antipolar orthorhombic (Pbca) ZrO2 with La on 12.5% of the cation sites and compensating vacancies on 3.12% of the O sites, with the dopants clustered on neighbouring sites, Zr28La4O62 cell at its equilibrium lattice parameters; DFT (PBEsol) (remark: not checked against measurements); calculated band gap (counting any defect levels) 3.53 eV
wurtzite GaN doped with 33.3% Sc on the cation sites, (0001)-oriented film at 0% biaxial strain, single Ga32Sc16N48 special quasirandom structure, lowest unconstrained polarization-switching path found for 48 formula units; HSE06 on r²SCAN+rVV10 geometries; calculated band gap (at the transition state) 3.40 eV